Crystal & Space group & Theory & B_0 [GPa] \\
\hline
Sr3CaPt2 & C2/m & r2SCAN & 28 \\